First-principles data

1. Sc₃N [P6₃/mcm, No. 193]: PBEsol DOS within ~0.2 eV of EF 1.321 states/eV per atom